First-principles data

| crystal | space group | theory | result |
|---|---|---|---|
| Ba4Pd3 | R-3m | DFT-r2SCAN | ⟨q_Bader⟩(Ba) 1.08 e; ⟨q_Bader⟩(Pd) -1.44 e |
| RhRuScTi | P4mm | DFT-r2SCAN | ⟨q_Bader⟩(Sc) 1.53 e; ⟨q_Bader⟩(Ti) 1.47 e; ⟨q_Bader⟩(Ru) -1.53 e; ⟨q_Bader⟩(Rh) -1.47 e |
| BiIn3Pd12 | P4/mmm | DFT-r2SCAN | ⟨q_Bader⟩(Pd) -0.27 e; ⟨q_Bader⟩(In) 0.85 e; ⟨q_Bader⟩(Bi) 0.72 e |
| Ca6Ga2Rh | P-62m | DFT-r2SCAN | ⟨q_Bader⟩(Ca) 1.23 e; ⟨q_Bader⟩(Rh) -2.75 e; ⟨q_Bader⟩(Ga) -2.31 e |
| PRb3 | P6_3/mmc | r2SCAN+rVV10 | ⟨q_Bader⟩(Rb) 0.67 e; ⟨q_Bader⟩(P) -2.00 e |
| NaSeTl | Pnma | r2SCAN+rVV10 | ⟨q_Bader⟩(Na) 0.84 e; ⟨q_Bader⟩(Tl) 0.37 e; ⟨q_Bader⟩(Se) -1.21 e |
| FeB2 | Pnma | DFT-r2SCAN | ⟨q_Bader⟩(Fe) 0.30 e; ⟨q_Bader⟩(B) -0.15 e |
| B5LiO10Pb2 | P2_1/m | DFT-r2SCAN | ⟨q_Bader⟩(Li) 0.90 e; ⟨q_Bader⟩(Pb) 1.49 e; ⟨q_Bader⟩(B) 2.42 e; ⟨q_Bader⟩(O) -1.60 e |